Calculations on CaGe2Rh2 in #139 with GGA-PBEsol yield a λ⟨ω²⟩ of 86 meV² and a logarithmically averaged phonon energy ħω_log of 17.2 meV.

Calculations on IO2Ta in #63 (temperature: 300) with Boltzmann equation in r2SCAN+rVV10 yield a mean κ_lat at T = 300 K obtained by solving the phonon Boltzmann equation with r2SCAN force constants of 12.65 W m⁻¹ K⁻¹, a κ_lat along the lowest-conductivity axis (T = 300 K, BTE, r²SCAN) of 1.32 W m⁻¹ K⁻¹, a ratio of the largest to the smallest principal lattice thermal conductivity at 300 K in r2SCAN with van der Waals interactions of 15.6, a mean phonon Γ/ω (r2SCAN+vdW, 300 K) of 1.5 % and a ratio of coherence conductivity κ_c to total lattice thermal conductivity κ_L at 300 K (BTE with the r2SCAN functional) of 1 %.

Calculations on Li5Ta5W3O24 in R3 with r²SCAN (remark: without LO-TO splitting) yield a highest optical phonon frequency at Γ of 975 cm^-1.

Calculations on HIO in #62 with r2SCAN+rVV10 yield an average volume per atom of 21.1 Å³ per atom.